{"formula": "trigonal Au3In4Sb2", "sg": "P3m1, trigonal", "case": "Ni_Au (next to 7 In and 1 Sb), 1 out of 12", "xc": "DFT-PBEsol", "substitution energy [eV]": 0.05}